Computed values

HSE06 gives Zn-site Bi (Bi_Zn) in ordered Hg0.75Zn0.25S0.5Se0.5 [Cmm2] (1 in every 4 substituted) (remark: doubtful: it includes the strain energy of another functional's geometry) a substitution energy of 2.50 eV. LDA gives Te substituting for Se in CsHSe [R3m] (1 in 16) (remark: doubtful: it includes the strain energy of another functional's geometry) a substitution energy of 0.55 eV. rev-vdW-DF2 gives Cd-site Al (Al_Cd) (next to 4 Te) in ordered Cd0.6Hg0.4S0.2Te0.8 [P1] (1 in every 9 substituted) (remark: doubtful: it includes the strain energy of another functional's geometry) a substitution energy of 0.17 eV. LDA gives Ge-site C (C_Ge) (site 2 of 4) in Ge3 Si2 Sn1 [P-4m2] (1 in every 12 substituted) a substitution energy of 1.82 eV. PBEsol predicts that Mg-site Cu (Cu_Mg) in Mg1 Rh1 Ru1 Zr1 [P4mm] (1 in every 8 substituted) has a substitution energy of 1.16 eV. HSE06 gives Au substituting for Pt in Nb2PtSi2 [P4/mbm] (1 in 6) a substitution energy of 1.96 eV. r2SCAN predicts that As-site Ge (Ge_As) in Al2 As2 In1 Sb1 [I-4m2] (1 in every 10 substituted) (remark: doubtful) has a substitution energy of 1.61 eV. HSE06 gives Mn substituting for Ni in V6IrNi [Pm-3] (1 in 4) a substitution energy of 1.09 eV.